DFT results

rhombohedral ordered AgTe0.25S1.75 (space group R3) by r²SCAN => D_calc 5.15 g/cc, E_compound − E_competing phases 29 meV atom⁻¹, energy of cohesion 2.92 eV per atom, density of states at the Fermi energy 0.48 per eV per atom
orthorhombic ordered W0.5Mo0.5S2 (space group Pmm2) by r2SCAN+D4 => D_calc 5.69 g/cc, E_compound − E_competing phases 19 meV atom⁻¹